| compound | space group | functional | result |
|---|---|---|---|
| AgS2 | C2/m, No. 12 | DFT-HSE06 | calculated smallest direct gap 1.07 eV; calculated band gap with SOC 0.27 eV |
| AgIn2LiS4 | I-4, No. 82 | DFT-r2SCAN | calculated smallest direct gap 1.75 eV |
| Na6Se7Sn2 | C2/c, No. 15 | DFT-HSE06 | calculated smallest direct gap 2.41 eV; calculated band gap with SOC 2.35 eV; calculated lowest direct energy gap with spin–orbit effects 2.35 eV |
| CsTaBr6 | F-43m | DFT-HSE06 | calculated smallest direct gap 2.87 eV; calculated band gap with SOC 2.73 eV; calculated lowest direct energy gap with spin–orbit effects 2.73 eV |
| Br6K2NaU | P21/c, No. 14 | DFT-HSE06 | calculated smallest direct gap 3.17 eV |
| Y3VO6 | R-3 | DFT-HSE06 | calculated smallest direct gap 3.11 eV |
| Na3(CO3)Cl | R-3c | DFT-HSE06 | calculated smallest direct gap 6.07 eV; calculated band gap with SOC 6.07 eV |
| CdO10P2V2 | Fdd2, No. 43 | DFT-HSE06 | calculated smallest direct gap 3.25 eV |
| SrYAuSe3 | P21/m | DFT-HSE06 | calculated smallest direct gap 0.93 eV; calculated band gap with SOC 0.89 eV; calculated lowest direct energy gap with spin–orbit effects 0.89 eV |
| Cl2F2Tl2Zn | C2/m, No. 12 | DFT-HSE06 | calculated smallest direct gap 4.56 eV; calculated band gap with SOC 4.30 eV; calculated lowest direct energy gap with spin–orbit effects 4.41 eV |
| Bi2NaO6Rh | R3, No. 146 | DFT-HSE06 | calculated smallest direct gap 1.17 eV; calculated band gap with SOC 1.03 eV; calculated lowest direct energy gap with spin–orbit effects 1.10 eV |
| AgGe2O7Zr | C2, No. 5 | DFT-HSE06 | calculated smallest direct gap 2.21 eV |
| KNbS2 | P63/mmc | DFT-HSE06 | calculated smallest direct gap 1.60 eV; calculated band gap with SOC 1.28 eV |
| Al2AuCuTe4 | I-4, No. 82 | DFT-HSE06 | calculated smallest direct gap 1.80 eV; calculated band gap with SOC 1.58 eV; calculated lowest direct energy gap with spin–orbit effects 1.58 eV |
| C14H15O22S4Sc3 | P-1 | r2SCAN+rVV10 | calculated smallest direct gap 3.76 eV |
| Ge3La6Se14 | P3, No. 143 | r2SCAN+rVV10 | calculated smallest direct gap 1.43 eV |